Simulation summary

WMoPtSi3 (space group Amm2) | MACE-MPA-0 (machine-learned potential) | bulk modulus 234 GPa
AgNaTe (space group P4/nmm) | DFT (PBE) | volume 26.2 Å³/atom
ordered Sn0.1Si0.4Ge0.5 (space group I-4m2), (001) plane strained biaxially by +3% | AM05 (remark: doubtful: the gap is so narrow that the bands may be crossed or inverted) | calculated smallest direct gap 0.026 eV
Zr2N (space group P42/mnm), under uniaxial strain of +1.2% in the [001] direction | SCAN | density of states within about 0.2 eV of the Fermi level 0.464 states/eV per atom
Mo2TaSi6 (space group C222) | PET-OMat-S (machine-learned potential) | shear modulus (Hill average) 132.5 GPa | Young's modulus (Hill average) 323.9 GPa
SnCdNa2Te4 (space group I-42m) | DFT (PBEsol) | volume 29.8 Å³/atom
CrVI6, atomically thin sheet | HSE06 hybrid DFT (remark: doubtful: the run may have ended in a false, metastable or unconverged electronic or spin state) | work function 5.91 eV
GeSi2O6 (space group C2) | SCAN (remark: doubtful) | hole mass (harmonic mean over directions) 3.443 m_e
Zr2Al2O7 (space group C2/m) | MACE-MPA-0 (machine-learned potential) | lowest optical phonon at the zone centre (negative if imaginary) 27.43 cm⁻¹
NiSiAs (space group F-43m) | MACE-MPA-0 (machine-learned potential) | volume 15.4 Å³/atom
NiPt2Rh (space group P3m1) | PET-OMat-S (machine-learned potential) | formation energy 0.03 eV/atom
Ru (space group Im-3m) | DFT-LDA | density of states within about 0.2 eV of the Fermi level 1.815 states/eV per atom | mean Fermi velocity 3.923 10⁵ m/s
alpha-Ge, external pressure of 8 GPa | DFT (PBEsol) | lattice constant a 5.513 Å | density 5.760 g/cm³ | mean distance to the nearest neighbour 2.387 Å [experiment: Ge (diamond structure, Fd-3m) at ambient pressure: a = 5.62 Å; Ge (fcc, Fd-3m) at ambient pressure: density 5.32 g/cm³ (293 K)]
MnLi6Cl8 (space group Fm-3m) | RPBE | magnetic moment 0.33 μB/atom
Ru2Rh (space group P-3m1) | DFT (PBEsol) | resistivity times mean free path, ρλ (along c) 6.209 10⁻¹⁶ Ω m²
ordered Ba0.5Sr0.5ZrO3 (space group R3m), (0001) plane strained biaxially by +1.5% | DFT (PBEsol) | volume 14.7 Å³/atom
NiO (space group Fm-3m), -2% biaxial strain in the (001) plane | DFT (PBEsol) (remark: not the ground state) | density of states within about 0.2 eV of the Fermi level 0.875 states/eV per atom | mean Fermi velocity 3.693 10⁵ m/s | spin polarisation near the Fermi level -19.98 % | largest spin moment on one atom 0.884 μB | energy relative to the unstrained cell 6.235 meV/atom | mean in-plane stress, positive in tension -5.880 GPa [experiment: unstrained NiO (Fm-3m): ordered moment 1.77 μB (for Ni)]
MgGaCH (space group P4/mmm) | DFT (PBE) | volume 11.0 Å³/atom
In2ScBN4 (space group P3m1) | r2SCAN meta-GGA | density 5.396 g/cm³ | mean distance to the nearest neighbour 1.919 Å | lattice constant a 3.400 Å | lattice constant c 10.49 Å | mean distance from the In site to its 4 nearest neighbours 2.134 Å
body-centered cubic Mo | DFT (PBE) | density of states within about 0.2 eV of the Fermi level 0.637 states/eV per atom | mean Fermi velocity 7.687 10⁵ m/s | shear modulus (Hill average) 117.8 GPa | Young's modulus (Hill average) 306.7 GPa | elastic constant C11 455.2 GPa | elastic constant C12 159.5 GPa [experiment: shear modulus 120 GPa (bcc), Young's modulus 324 GPa (wire), C11 441 GPa (single crystal, 293 K), C12 176 GPa (bcc)]
AlCo2W (space group Fm-3m), AFM, alternating (110) planes | DFT (PBE) | magnetic moment 0.00 μB/atom
ordered MgTi0.5Hf0.5O3 (space group R3) | DFT (PBEsol) (remark: doubtful) | hole mass (harmonic mean over directions) 2.571 m_e
CdZnO2 (space group Cm) | DFT (PBE) | lattice constant a 12.64 Å | lattice constant b 3.444 Å | lattice constant c 8.289 Å | density 5.973 g/cm³ | mean distance to the nearest neighbour 2.071 Å | β of the conventional cell 104.2 °
ordered Cd0.25Hg0.25Zn0.5S (space group P3m1), (0001) in-plane biaxial strain of +3%, no out-of-plane cell relaxation | r2SCAN meta-GGA | hole mass (harmonic mean over directions) 0.462 m_e | energy relative to the unstrained cell 16.29 meV/atom | mean in-plane stress, positive in tension 3.793 GPa